Relaxed structures from a DFT study of the aqueous cleavage of the Ti-O bond of Ti(OH)3-OTi(OH)3 (a cluster model of TiO2) by acid hydrolysis with H3O⁺; no further explicit waters, hydrolysis

They can include metastable forms and fragments. Learned potentials proposed many of the starting structures.

The reactants' complex (9 H, 8 O and 2 Ti atoms, charge +1, singlet), relaxed in B3LYP-D4 in a continuum of water:
19
pbc="F F F"
O 1.742 -1.74 2.231
Ti 0.139 -1.512 1.408
O 0.012 -2.576 -0.096
O -1.141 -1.881 2.625
O -0.025 0.138 0.673
Ti -0.114 1.144 -0.833
O -1.674 1.853 -1.382
O -0.348 -0.647 -1.889
O 1.235 1.676 -1.908
O 0.36 2.778 0.459
H 2.608 -1.661 1.799
H -0.467 -3.419 -0.149
H -2.061 -1.57 2.597
H -2.534 1.697 -0.952
H 0.086 -0.747 -2.751
H 2.17 1.433 -1.801
H -0.162 2.858 1.276
H 0.391 3.666 0.063
H -0.216 -1.491 -1.369

The products' complex (9 H, 8 O and 2 Ti atoms, charge +1, singlet), relaxed in B3LYP-D4 in a continuum of water:
19
pbc="F F F"
O -1.843 -3.459 -0.707
Ti -0.947 -1.922 -0.439
O 0.819 -2.064 -0.503
O -1.214 -1.176 1.394
O -1.551 -0.666 -1.554
Ti 0.986 1.597 0.054
O 0.139 0.981 1.588
O 1.831 3.122 0.411
O 2.129 0.29 -0.522
O -0.28 1.755 -1.252
H -1.462 -4.349 -0.607
H 1.414 -1.266 -0.571
H -2.11 -1.095 1.767
H 0.14 1.467 2.428
H 1.613 4.052 0.228
H 3.098 0.335 -0.461
H -0.94 2.47 -1.259
H -1.117 0.228 -1.56
H -0.706 -0.298 1.567
